compound; symmetry; functional; remark; enthalpy of mixing ΔH_mix with respect to pure Fm-3m iron and Fm-3m cobalt [meV/atom]
CoFe7; Fm-3m, no. 225; RPA@PBEsol; doubtful: it includes the strain energy of another functional's geometry; 34.41